1,3-dimethylimidazol-2-ylidene adsorbed on β-Si3N4(0001) with 6.0 F and 6.0 NH per nm², coverage 0.67 per nm², intact
functional: r2SCAN+rVV10
deformation energy of the surface: 0.08 eV
deformation energy of the adsorbate: 0.03 eV
interaction energy of the deformed adsorbate and surface: -0.73 eV
nonlocal dispersion term of the adsorption energy: -0.32 eV

single Ge dopant replacing a host atom 2.1 Å under the Ru(0001) surface
functional: BEEF-vdW on rescaled rev-vdW-DF2 geometries
remark: the same calculation in rev-vdW-DF2 missed its lab check on pure metals
substitution energy (Ge taken from solid Ge, Ru returned to solid Ru): 0.09 eV
segregation energy (from the like site 4.2 Å deep, negative if this site is favored): -0.15 eV

gas-phase reaction Ag(hfac)(NCMe) → Ag(hfac) + MeCN, NCMe: acetonitrile, hfac: hexafluoroacetylacetonato
functional: a collision-limit estimate on r2SCAN-D4//PBE0-D3(BJ)
remark: not checked against measurements
log10 of an upper bound on the high-pressure rate constant in s⁻¹ (200 °C): 4.1
log10 of an upper bound on the high-pressure rate constant in s⁻¹ (300 °C): 6.3
log10 of an upper bound on the high-pressure rate constant in s⁻¹ (400 °C): 7.9

the gas-phase reaction TiCp(NEt2)3 → TiCp(NEt2)2 + NEt2
functional: ωB97M-V//PBE0-D3(BJ)
remark: not checked against measurements
bond dissociation enthalpy at 298 K: 246.7 kJ/mol
Gibbs energy of reaction at 298 K and 1 bar: 177 kJ/mol
Gibbs energy of reaction at 500 K and 1 bar: 131 kJ/mol
Gibbs energy of reaction at 700 K and 1 bar: 87 kJ/mol